{"compound": "CsTlMn2Cl6", "space_group": "C2/c, No. 15", "method": "r2SCAN+U+rVV10", "absolute value of the spin moment μ_S at the Mn site (SOC included) [μ_B]": 4.30}